trigonal Hf$_2$Zr$_2$CN$_3$ (P$\bar{3}$m1, No. 164), neutral Zr vacancy (VZr), 32-atom cell, from the pure elements by SCAN (remark: doubtful: it includes the strain energy of another functional's geometry) → energy of formation 4.77 eV
rhombohedral Ni$_4$AuCuSn$_2$ (R$\bar{3}$m, No. 166), neutral Au vacancy (VAu), 32-atom cell, from the pure elements by MACE-MPA-0 (machine-learned potential) → energy of formation 0.77 eV